Simulation summary

Within LDA, Ga2AlAs3 (P3m1) is found to have a calculated minimum direct energy gap of 0.758 eV.